| Formula | Symmetry | Case | Method | Remark | Result |
|---|---|---|---|---|---|
| gas-phase reaction Ga(iPr)3 → GaH(iPr)2 + propene | - | - | transition-state theory on CCSD(T)//PBE0-D3(BJ) | not checked against measurements | log10[k∞(200 °C)/s⁻¹] -2.3; log10[k∞(300 °C)/s⁻¹] 0.4; log10[k∞(400 °C)/s⁻¹] 2.4 |
| amorphous SiO2 with 4.1 OH/nm² | - | reaction [C6H14Si]H* + RuO4 → [C6H14Si]ORuO2(OH)* at a full inhibitor layer of butyl(dimethylamino)dimethylsilane (bound by SiMe2(nBu)(NMe2) + H* → SiC6H15* + C2H7N; 2.1 per nm²), in-plane cell area 1.45 nm² | rev-vdW-DF2//r2SCAN+rVV10 | not checked against measurements; one patch of a glass that a learned potential made; the slab has a lower form | TS energy relative to separated reactants 0.51 eV; activation energy from the adsorbed state 1.01 eV; energy change of reaction from isolated reactants to adsorbed products -0.90 eV |
| the aqueous conversion of [Cu(CO3)(H2O)]⁻ (linear, singlet, ligand bound by 1 O) to [Cu(HCO3)(OH)]⁻ (linear, singlet, ligand bound by 1 O, protonated at O) | - | balanced by liquid water; ligand, in any protonation state: carbonate | ωB97M-V/SMD//B3LYP-D4 with 12 explicit outer waters and a learned potential's vibrations | not checked against measurements; unsure by about 10 kJ/mol | standard Gibbs free energy change at 25 °C 41.0 kJ mol⁻¹ |
| amorphous mixed oxide of indium, gallium and zinc in the atomic proportions 2:2:1 | - | O atom (neighbours In at 2.06 Å (which has 5 O), In at 2.07 Å (5 O), In at 2.09 Å (5 O); 2.73 Å from the defect) at interstitial H (charge -1; as H on metal; nearest metals Zn at 1.6 Å, In at 2.3 Å, In at 2.6 Å, Ga at 3.4 Å and In at 3.6 Å) | HSE06 on r2SCAN geometries | such values missed their lab check; a learned potential made the glass; usually not the lowest form at this charge | ¹⁷O quadrupolar coupling constant C_Q 6.42 MHz; quadrupolar asymmetry 0.24 |
| amorphous Al2O3 with 7.2 OH/nm² | - | reaction pyrrole → NC4H4* + H* (by N-H scission), in-plane cell area 1.11 nm² | HSE06-D3(BJ)//r2SCAN+rVV10 | not checked against measurements; one patch of a glass that a learned potential made; the slab has a lower form | energy change of reaction from isolated reactants to adsorbed products 0.24 eV |
| SiO2 on fully strained Si0.75Ge0.25(110) (a∥ = a_Si) | - | Si dangling bond (backed by three Si, a centre of the Pb family) with N in place of the Si near the interface, depth in Si0.75Ge0.25 = 0.8 Å, relative to interface 2 | HISS | one site in one model; one charge is only metastable; the same calculation in HSE06 missed its lab check | trap energy ET − EV for the 0/-2 transition, with respect to the Si0.75Ge0.25 valence band 2.18 eV |
| Ti_Mo–H_ad complex in free-standing monolayer 2H-MoSe2 | - | - | r2SCAN+rVV10 | the same atoms are lower as another defect; a lower bound, as the guest's own compounds aren't counted; not checked against measurements | E_f(q = 0) (Mo-rich, Ti from hcp Ti, H from H2 gas) 0.04 eV; E_f(q = 0) (Se-rich, Ti from hcp Ti, H from H2 gas) -2.01 eV |
| zinc-blende indium(III) phosphide | - | niobium atom occupying an indium lattice site, q = +2, defect density 1×10²⁰ cm⁻³, without phonon-carrier scattering | PBEsol (partly with r2SCAN force constants) + T-matrix and Boltzmann transport | the same calculation in r2SCAN missed its lab check on dopants that give free carriers; the defect's scattering is probably a little low; from a small supercell, whose images affect the defect strongly | reduction in lattice thermal conductivity at room temperature 61 %; additional thermal resistivity at room temperature 31 m K/kW |
| B-O cleavage by aqueous HF2⁻ etchant in a B(OH)2-OSi(OH)3 cluster model of BSG (borosilicate glass) | - | explicit solvation by 3 further H2O, 1 mol dm⁻³ etchant, by an associative mechanism | ωB97M-V/C-PCM//B3LYP-D4 | this method missed its lab check | ΔGRC relative to isolated reactants (T = 25 °C) -1.4 kJ mol⁻¹; G_rel of the B–F bond-forming, H-transfer transition state TS1 (25 °C, zero at separated reactants) 36.3 kJ mol⁻¹; ΔG(INT1, adduct) at 25 °C relative to separated reactants 6.2 kJ mol⁻¹; TS2 free energy referenced to the free reactants (H-transfer step, T = 25 °C) 16.3 kJ mol⁻¹; ΔG(IM2) relative to isolated reactants (adduct, T = 25 °C) 6.5 kJ mol⁻¹; free energy of the third transition state (B-O bond breaking with hydrogen transfer) with respect to the isolated reactants at 25 °C 31.5 kJ mol⁻¹ |
| the gas-phase reaction CH2C(OH)CHCO → CH2C(CH)OH + CO | - | - | a collision-limit estimate on ωB97M(2)//PBE0-D3(BJ) with Lindemann falloff | not checked against measurements; a species has a lower, rearranged form; the products need a change of spin | log10 of the upper limit to the rate constant in s⁻¹ at 300 °C in 100 Pa of N2 -7.8 |
| Si-terminated C54 TiSi2(111) slab with Ta substituted at one Si site 0.6 Å below the surface | - | indices refer to a cell with a < b < c | BEEF-vdW on rescaled rev-vdW-DF2 geometries | the same calculation in rev-vdW-DF2 missed its lab check on pure metals; the clean surface is partly reconstructed | ΔE_sub (Ta from Ta(s), Si to Si(s)) 2.30 eV; E_seg (vs. equivalent site 4.4 Å deep, negative when this site is preferred) 0.76 eV |
| tetragonal (P42/nmc) HfO2 with Ce on 25% of the cation sites | - | stress-free, one quasi-random Hf24Ce8O64 cell | r2SCAN+rVV10 | the tetragonal cell is distorted, and is tetragonal only on average | volumetric mass density 9.528 g/cm3 |
| B substituting for Si at the coincidence interface of C54 TiSi2(001) with Ta-terminated WC-type TaN(0001) | - | 1 solute per 1.38 nm², 7:19 surface-cell coincidence, twist 4.2°, TaN strain -1.2% and -1.8%, axes set so that a < b < c | DFT (r2SCAN) | this method missed its lab check; an idealized interface, with no sites tried inside the TaN; the host has moments that may be an artifact; the conductor would break within itself first | Rice-Wang change in work of separation per solute atom, solute on the TaN fracture surface (negative if embrittling) 0.33 eV; solute-induced change in the work of separation per unit area, with the solute left on the TaN fracture surface 0.04 J/m2 |
| (001)-oriented polar orthorhombic HfO2 (space group Pca2_1) between short-circuited (110)-oriented tungsten electrodes | - | single-domain ferroelectric 6 cation planes thick, misfit taken up by straining bcc W, abrupt interfaces, taking P = 0 for cubic fluorite | PBEsol on r2SCAN+rVV10 geometries | the same calculation in r2SCAN+rVV10 missed its lab check; the film is so thin that its interfaces distort its middle; includes any change in the interface's bonding | n-type SBH difference between polarization states (away from minus toward the electrode) -0.24 eV |
| monoclinic HfO2 | P21/c | interstitial B, net spin 1 μB at charge +2 and 0 μB at charge +1, in a metastable form at charge +2 | DD-r2SCAN | one charge is never the lowest (negative U); the host also self-traps holes; such values missed their lab check | vertical emission energy for radiative capture of a hole by the defect in charge state +1 2.09 eV; vertical absorption energy for exciting a valence band electron to the defect at charge +2 5.02 eV |
| free-standing (-101) slab of monoclinic (P21/c) Hf0.5Zr0.5O2 with 8 cation layers | - | hafnium and zirconium occupying alternate planes, 3 HCl added to each face of the 35 Å² cell | one-shot HSE06 on r2SCAN+rVV10 orbitals and geometries | not checked against measurements | surface energy (mean of both faces, relative to the crystal and free HCl at 0 K) -0.15 J/m2; excess energy over the bulk monoclinic (P21/c) polymorph and free HCl molecules at 0 K -42.1 meV per cation; average adsorption energy E_ads per HCl molecule, referenced to the clean slab (negative if favourable) -1.143 eV |
| F-43m SiGe containing 2.2×10²⁰ cm⁻³ of Al_Ge defects (0.926% of Ge sites) | - | ordered alloy, periodically repeated neutral dopants, lattice constants fixed at the undoped r2SCAN values | DFT (r2SCAN) | the same calculation in HSE06 missed its lab check | SOC-induced change in optical effective mass (undoped host, rigid bands, same hole concentration) 18 % |
| adsorbed C2H4 on Rh(111) | - | - | r2SCAN+rVV10//rev-vdW-DF2 | the same calculation in rev-vdW-DF2 missed its lab check on binding energies; the slab's lower magnetic state isn't used | Gibbs adsorption energy within the harmonic approximation at 200 °C and 10 Pa -0.33 eV; Gibbs adsorption energy within the harmonic approximation at 300 °C and 10 Pa -0.09 eV; Gibbs adsorption energy within the harmonic approximation at 400 °C and 10 Pa 0.14 eV |
| H-covered In0.5Ga0.5P(001)-2×2 | - | reaction AsH3(g) + H* → AsH2* + H2(g) (exchange with a surface group; the molecule's H atom bonds to the surface group's H atom, and the rest of the molecule stays on the surface) at a surface P atom, one hydrogen bonded to each dimer, in-plane cell area 1.28 nm² | transition-state theory on HSE06-D3(BJ)//r2SCAN+rVV10 | not checked against measurements; one random arrangement of the alloy | common logarithm of the barrier-crossing frequency per free site, in s⁻¹, from the gas at 1 Torr and 400 °C -5.3; common logarithm of the barrier-crossing frequency per free site, in s⁻¹, from the gas at 1 Torr and 550 °C -3.8; common logarithm of the barrier-crossing frequency per free site, in s⁻¹, from the gas at 1 Torr and 700 °C -2.8; log10 of the surface reaction rate constant in s⁻¹, starting from the adsorbed state, at 400 °C 1.0; log10 of the surface reaction rate constant in s⁻¹, starting from the adsorbed state, at 550 °C 2.9; log10 of the surface reaction rate constant in s⁻¹, starting from the adsorbed state, at 700 °C 4.3 |
| AlMe2Cl adsorbed on hydroxylated rutile SnO2(110), with 4.7 terminal OH and 4.7 bridging OH per nm² | - | intact molecule, surface coverage 0.78 nm^-2 | rev-vdW-DF2//r2SCAN+rVV10 | not checked against measurements; depends on the slab's thickness; at best metastable, as a reacted form is lower in r2SCAN+rVV10; a bond of the surface opens | E(adsorbate/surface) − E(surface) − ½E([AlMe2Cl]2) -0.95 eV |
| MoNF5* dissociation to MoNF4* and F* on the Mo/N termination of β-Mo2N(001) | - | - | r2SCAN+rVV10//rev-vdW-DF2 | this method puts whole depositions too far uphill; may include the slab's own magnetism | ΔrE for separately adsorbed species -1.27 eV |
| alpha-gallium(III) nitride | - | pair made of a sulfur atom occupying a nitrogen lattice site and the nitrogen self-interstitial, charge 0, Cs symmetry, atom: the defect's S, with 1 N and 3 Ga as neighbours | DFT (r2SCAN) | - | highest single-atom vibrational wavenumber with all other atoms frozen 571 1/cm; ν̃_E (intermediate-stiffness axis, all other atoms fixed) 498 1/cm; Einstein wavenumber along the softest principal axis (all other atoms fixed) 146 1/cm |
| clean (110) surface of tungsten | - | reaction [C4H7O]* + Hf(NEtMe)4 → NEtMe* + [C4H7O]Hf(NEtMe)3* (Hf(NEtMe)4 = tetrakis(ethylmethylamido)hafnium) at a full inhibitor layer of butanal (bound by butanal → C4H7O* + ½ H2; 4.0 per nm²), in-plane cell area 1.48 nm² | r2SCAN+rVV10 | not checked against measurements; the top may be a constrained point on the way into the layer | TS energy relative to separated reactants 3.15 eV |
| TiN (100), bare | - | MoOCl4 adsorbed on a full inhibitor layer of ethanol (bound by EtOH → C2H5O* + ½ H2; 6.7 per nm²), less one molecule per cell,, 1.78 nm² supercell, gas pressure 10 Pa | transition-state theory on r2SCAN+rVV10 | not checked against measurements; with estimated vibrations | log10 of the fractional coverage of physisorbed or chemisorbed intact molecules in equilibrium with the gas at 400 °C, not counting reactions 0.0 |
| otherwise H-covered Si(110) | - | reaction Si2H5* → SiH* + SiH4(g) (elimination from an adsorbed fragment; the group's SiH3 leaves with one of its own H atoms) at two bonded surface atoms (Ge-Si2H5 and Ge-H), 1.25 nm² cell | ωB97M-V//r2SCAN+rVV10 with a CCSD(T) cluster correction | not checked against measurements; no saddle was found | activation energy 2.20 eV |
| CH3CH(CH)NC(CH3)NCH(CH)CH3* → CH3CH(C)NC(CH3)NCH(CH)CH3* + H* on Co(0001) | - | - | harmonic transition-state theory on rev-vdW-DF2 | this method missed its lab check on barriers | log₁₀ of the forward rate constant kf (s⁻¹) at 200 °C 9.0; log₁₀ of the forward rate constant kf (s⁻¹) at 300 °C 9.8; log₁₀ of the forward rate constant kf (s⁻¹) at 400 °C 10.3; log10 of the reverse rate coefficient in s⁻¹ per surface site at 300 °C, for unit coverages of the reacting species 8.5 |
| monoclinic (P21/c) Hf0.5Zr0.5O2 with N on 1.56% of the anion sites and F on 1.56% of the anion sites | - | stress-free, one quasi-random Hf16Zr16O62NF cell | DFT (r2SCAN) | not checked against measurements | min(apc, bpc, cpc) 5.143 Å; intermediate pseudocubic lattice parameter 5.201 Å; longest pseudocubic lattice parameter 5.319 Å |
| CO adsorbed on Mo(110) precovered with 12.5 CO per nm² | - | 1.12 nm² cell | optB88-vdW//rev-vdW-DF2 | the same calculation in rev-vdW-DF2 missed its lab check on clean surfaces | ΔE_ads (negative for stable adsorption) -0.93 eV; ΔΔE_ads vs. clean surface (positive = weaker binding) 0.98 eV |
| saddle point for the gas-phase WF6 + BH3 → WHF5 + BH2F ligand-exchange reaction | - | step 1 of the 2-step singlet mechanism | ωB97X-D3(BJ) | - | magnitude of ν_imag 224 1/cm; Hirshfeld partial charge summed over the first reactant's atoms 0.17 e |
| BiCl + Cl⁻ channel of DEA to gaseous BiCl2 | - | - | r2SCAN-D4//ωB97X-D3(BJ) | not checked against measurements | 0 K thermochemical threshold energy -0.76 eV |
| monoclinic ZrO2 of space group P21/c doped with Al (3.12% of cation sites) and Sc (3.12% of cation sites), compensated by vacancies on 1.56% of O sites | - | cell and ions relaxed to zero stress, single Zr30AlScO63 SQS cell | HSE06 on r2SCAN+rVV10 geometries | not checked against measurements | energy difference from the polar Pca2_1 phase, E − E(Pca2_1) -60.3 meV per formula unit |
| an isolated pair of neutral La and Tl atoms | - | lowest electronic state found, head-on collision, by centre-of-mass energy | scalar-relativistic LDA | not checked against measurements; lacks spin-orbit coupling, which matters here | minimum approach distance at an energy of 1 eV 2.243 Å; minimum approach distance at an energy of 3 eV 2.114 Å; minimum approach distance at an energy of 10 eV 1.885 Å; minimum approach distance at an energy of 30 eV 1.617 Å; minimum approach distance at an energy of 100 eV 1.303 Å |